HSE03 gives ZrTi3O8 (C222) a theoretical smallest direct gap of 3.491 eV.

DFT-PBEsol gives SnHfSi2O8 (P2/m) (Pm-type order, 67% pairs of dissimilar atoms) (remark: doubtful: a label or description may not fit the structure that was computed) an energy relative to the Pm order with 22% unlike pairs of 0.411 meV/atom.

In experiments on MgTiO3 (geikielite (hexagonal), R-3), the refractive index is 2.19 (mean index). DFT-PBEsol gives magnesium metatitanate (P4mm) a lowest optical phonon at the zone centre (negative if imaginary) of 85.95 cm⁻¹, a mean electronic relative permittivity of 4.233, a long-wavelength refractive index (mean over directions) of 2.057 and a birefringence (extraordinary less ordinary index) of -0.064.

revPBE predicts that tausonite (strontium titanium oxide) (pressurized to 4 GPa) (remark: doubtful) has a hole mass (harmonic mean over directions) of 1.194 m_e.

DFT-PBE predicts that HYO2 (Pmn2_1) has a density of 4.311 g/cm³, a mean distance to the nearest neighbour of 1.485 Å, a lattice constant a of 3.508 Å, a lattice constant b of 4.873 Å, a lattice constant c of 5.494 Å and a mean distance from the Y site to its 6 nearest neighbours of 2.309 Å.

DFT-PBE gives SnGeTe2 (Pm) a lattice constant a of 4.530 Å, a lattice constant b of 4.363 Å, a lattice constant c of 6.315 Å, a density of 5.947 g/cm³, a mean distance to the nearest neighbour of 2.901 Å and a β of the conventional cell of 92.59 °.

DFT-PBEsol predicts that orthorhombic MgSiN2 (Pna21) (+2.4% shear strain between [001] and [010]) has a mean distance to the nearest neighbour of 1.827 Å, a shortest distance from Mg to its first shell of neighbours of 2.068 Å and a longest distance from Mg to its first shell of neighbours of 2.128 Å.

PBEsol+D3(BJ) gives Sn4S3Se5 (Cm) ((100) biaxial strain, ε = -2%) a hole mass (harmonic mean over directions) of 0.428 m_e.

PBE+D3 predicts that Ag3BiO3 (R3c) has a mean electron effective mass of 1.25 m_e.

TPSS predicts that Mn2AsBr (P3m1) (keeping the Mn2PBr lattice) has a density of states at the Fermi level of 0.416 states/eV per atom, a mean Fermi velocity of 1.593 10⁵ m/s and a largest spin moment on one atom of 3.674 μB.

rev-vdW-DF2 predicts that GeSc2S2Te2 (R3m) has a density of 4.351 g/cm³, a mean distance to the nearest neighbour of 2.622 Å, a lattice constant a of 3.715 Å, a lattice constant c of 46.16 Å and a mean distance from the Sc site to its 6 nearest neighbours of 3.163 Å.

DFT (LDA) predicts that indium(II) selenide (I4/mcm) (keeping the InTe lattice) has a lowest optical phonon at the zone centre (negative if imaginary) of -37.98 cm⁻¹.